glassy InGaZnO4, Ga atom (bonded to 4 O; 3.67 Å from the defect) at an O vacancy (charge 0; the missing O was bonded to 1 Ga and 3 Zn; nearest metals Zn at 1.7 Å, Zn at 1.8 Å, Ga at 1.8 Å, Zn at 2.6 Å and In at 3.4 Å) by r2SCAN (remark: not checked against measurements; a learned potential made the glass; with the core hole its sign may differ) -> initial-state Ga 1s binding-energy shift (relative to its element's mean in the defect-free film) -0.20 eV, initial-state Ga 1s binding-energy shift (relative to the same atom without the defect) -0.11 eV